Calculated properties

a freestanding (100)-oriented film of rocksalt MgO (Fm-3m, 8 cation layers thick) (2×2 slab model with a 35 Å² cross section, 2 H₂O added to each of its two faces) was studied in r2SCAN+rVV10 (remark: not checked against measurements), where its surface stress along the cell's 5.92 Å edge (positive if tensile) equals 2.70 N/m, its surface stress perpendicular to the cell's 5.92 Å edge (positive if tensile) equals 2.23 N/m and its magnitude of the shear surface stress along the cell's 5.92 Å edge equals 0.00 N/m.